First-principles data

PBE+D3(BJ) gives ZrSnSSe3 in P3m1 a density of 5.425 g cm⁻³, an average nearest-neighbor distance of 2.660 angstrom, a lattice constant a of 3.758 angstrom, a c of 11.98 angstrom and a ⟨d⟩ from the Zr site to its 6 NNs of 2.638 angstrom.
LAK predicts that ordered Pt2Ge0.5Si0.5 in P-6 has a mean density of states in a window of roughly ±0.4 eV centred on EF of 0.179 states/eV per atom.